Calculated properties

formula & symmetry & case & method & remark & result \\
\hline
ZrCoSi & P4/nmm & (100) surface, 9.3 Å film & r2SCAN & - & nearest-neighbor distance averaged over all atoms 2.401 Å; slab thickness between the outermost nuclei 7.694 Å; shortest interatomic contact 2.232 Å \\
In3Se & R-3m, #166 & (10-10) surface, 3.4 Å slab & r2SCAN & - & nearest-neighbor distance averaged over all atoms 2.849 Å; slab thickness between the outermost nuclei 4.393 Å; shortest interatomic contact 2.673 Å \\
MgCd3SeTe3 & P3m1, #156 & (11-20) surface, 4.5 Å slab & HSE06 & - & nearest-neighbor distance averaged over all atoms 2.683 Å; slab thickness between the outermost nuclei 2.901 Å; shortest interatomic contact 2.581 Å \\
K2OsBr6 & C2/m, #12 & (110) surface, 11.7 Å slab & HSE06 & - & nearest-neighbor distance averaged over all atoms 2.683 Å; slab thickness between the outermost nuclei 9.049 Å; shortest interatomic contact 2.454 Å \\
YZn2Ga2 & I4/mmm, #139 & (100) surface, 10.1 Å slab & r2SCAN & - & nearest-neighbor distance averaged over all atoms 2.622 Å; slab thickness between the outermost nuclei 8.541 Å; shortest interatomic contact 2.397 Å \\
Y2IrNi & P21/m, #11 & (010) surface, 8.1 Å slab & r2SCAN & - & nearest-neighbor distance averaged over all atoms 2.627 Å; slab thickness between the outermost nuclei 6.005 Å; shortest interatomic contact 2.452 Å \\
CaSc4Zn5 & P4/mmm, #123 & (110) surface, 4.7 Å slab & r2SCAN & - & nearest-neighbor distance averaged over all atoms 2.787 Å; slab thickness between the outermost nuclei 3.112 Å; shortest interatomic contact 2.676 Å \\
Ti2NbSn & Cmcm, #63 & (001) surface, 7.1 Å slab & r2SCAN & - & nearest-neighbor distance averaged over all atoms 2.767 Å; slab thickness between the outermost nuclei 5.228 Å; shortest interatomic contact 2.722 Å \\
RhPdZnGa & - & (110) slab, ca. 8 Å thick, outermost gallium exchanged for tin & PBEsol & - & nearest-neighbor distance averaged over all atoms 2.560 Å; out-of-plane distance between the outermost atoms 7.155 Å; distance from a substituted site to the nearest host atom in the film 2.635 Å \\
Sr2CdSb2 & Cmc21, #36 & (110) surface, 9.1 Å slab & HSE06 & - & nearest-neighbor distance averaged over all atoms 2.984 Å; slab thickness between the outermost nuclei 8.589 Å; shortest interatomic contact 2.787 Å \\
Mn2Fe3Pd & C2/m, #12 & (010) surface, 5.3 Å slab & PBEsol & doubtful & nearest-neighbor distance averaged over all atoms 2.460 Å; slab thickness between the outermost nuclei 3.825 Å; shortest interatomic contact 2.412 Å \\
Ru2NiCu & P4/mmm, #123 & (110) surface, 5.4 Å slab & r2SCAN & - & nearest-neighbor distance averaged over all atoms 2.506 Å; slab thickness between the outermost nuclei 3.517 Å; shortest interatomic contact 2.490 Å \\